Crystal  Case  Functional  Remark  Result
Si(100)-(2×1), with one H on each dimer atom  reaction Si-H* + PCl3 → Si-PCl2* + HCl (ligand exchange on a hydrogen-ended surface), 1.18 nm² cell  r2SCAN+rVV10  not checked against measurements; a lower path may exist  E_a (from the adsorbed state) 1.87 eV; energy of the transition state with respect to the infinitely separated reactants 1.54 eV; reverse activation barrier E_a,r with respect to the adsorbed products 1.84 eV; overall ΔE‡ including the desorption step (greatest rise from any state to any that follows it) 1.87 eV
(101) surface of α-cristobalite SiO2 with 4.9 Q³ silanols per nm²  reaction O-H* + GeCl4 + MeNH2 → O-GeCl3* + MeNH2·HCl (first ligand exchange), simulation box cross-sectional area: 1.63 nm2  rev-vdW-DF2//r2SCAN+rVV10  r2SCAN+rVV10 missed its lab check on barriers  E_a (from the adsorbed state) 0.32 eV; energy of the transition state with respect to the infinitely separated reactants -1.00 eV; reverse activation barrier E_a,r with respect to the adsorbed products 0.74 eV; overall ΔE‡ including the desorption step (greatest rise from any state to any that follows it) 1.32 eV
H/Ge(001)-(2×1), H-covered everywhere but the reaction site  reaction I* + H* → HI(g) (recombinative desorption) at facing atoms of two dimer rows (Ge-I and Ge-H), slab model with a 2.56 nm² lateral cell  RPBE//r2SCAN+rVV10  r2SCAN+rVV10 missed its lab check on barriers; no saddle was found  forward activation energy 2.13 eV
β-phase Si3N4 (0001) surface functionalized with NH2 at 6.0 groups/nm² and NH at 6.0 groups/nm²  etch step (*N)Si(OH)3 + H2O(g) + H2O(g) → *NH + H2O(g) + Si(OH)4(g) (H2O breaking the last Si-N back bond, with a second H2O as the proton's relay; once the site has reacted with 2 H2O), simulation box with 1.50 nm² in-plane area  HSE06-D3(BJ)//r2SCAN+rVV10  r2SCAN+rVV10 missed its lab check on barriers  energy barrier from the adsorbed reactants to the transition state 1.97 eV; E_TS (relative to separated reactants) 0.76 eV; reverse activation barrier with respect to the adsorbed final state 2.26 eV